Computed values

| formula | space group | case | functional | result |
|---|---|---|---|---|
| SrPtSb | P6₃/mmc | - | OFR2 | density of states within about 0.2 eV of the Fermi energy 0.806 states/eV per atom |
| Nb₂CoAl₄ | Cm | - | MS-PBEl | density of states within about 0.2 eV of the Fermi energy 0.406 states/eV per atom; spin polarization around the Fermi energy -1.13 %; largest local spin magnetic moment μ_spin 1.418 μ_B |
| CuClI | P-1 | - | r2SCAN+D3(BJ) | density of states within about 0.2 eV of the Fermi energy 0.553 states/eV per atom |
| Ni₅GaP | P4/mmm | (100)-plane biaxial strain: -2% | HSE06 | density of states within about 0.2 eV of the Fermi energy 0.096 states/eV per atom; strain energy per atom 9.076 meV/atom; mean in-plane stress σ_∥ (positive = tensile) -6.823 GPa |
| VFe₂Ni₃ | P4/mmm | (001)-plane biaxial strain: +2.4% | r2SCAN | density of states within about 0.2 eV of the Fermi energy 0.700 states/eV per atom; spin polarization around the Fermi energy -25.65 %; largest local spin magnetic moment μ_spin 2.893 μ_B |
| Pt₄Pd₄Ga | I4/mmm | - | AM05 | density of states within about 0.2 eV of the Fermi energy 1.034 states/eV per atom |
| V₃Cr₅ | P4/mmm | (110)-plane biaxial strain: -1% | rMS-RPBEl | density of states within about 0.2 eV of the Fermi energy 0.618 states/eV per atom |
| PtPdAuGa | P4mm | - | r2SCAN | density of states within about 0.2 eV of the Fermi energy 0.273 states/eV per atom; Fermi velocity averaged over the Fermi surface 8.971 10⁵ m/s; isotropic shear modulus μ (Hill approximation) 43.64 GPa; Hill-averaged Young's modulus 121.1 GPa; elastic constant C11 233.9 GPa; elastic constant C12 144.8 GPa |
| UCuAs₂ | P4/nmm | (001)-plane biaxial strain: +0.5% | PBEsol | density of states within about 0.2 eV of the Fermi energy 1.659 states/eV per atom; spin polarization around the Fermi energy 80.92 %; strain energy per atom 0.384 meV/atom; mean in-plane stress σ_∥ (positive = tensile) 0.797 GPa |
| V2CrS4Se2 | P3m1 | +1.5% biaxial strain in the (0001) plane | rev-vdW-DF2 | density of states within about 0.2 eV of the Fermi energy 0.481 states/eV per atom; spin polarization around the Fermi energy -42.00 %; largest local spin magnetic moment μ_spin 0.716 μ_B; strain energy per atom 4.834 meV/atom; mean in-plane stress σ_∥ (positive = tensile) 2.940 GPa |
| In₄Se₃S₂ | C2/m | - | TM | density of states within about 0.2 eV of the Fermi energy 0.254 states/eV per atom |
| FeCoPtNi | Pmmm | (001)-plane biaxial strain: -0.5% | r2SCAN | density of states within about 0.2 eV of the Fermi energy 0.492 states/eV per atom; spin polarization around the Fermi energy -41.33 %; largest local spin magnetic moment μ_spin 3.122 μ_B |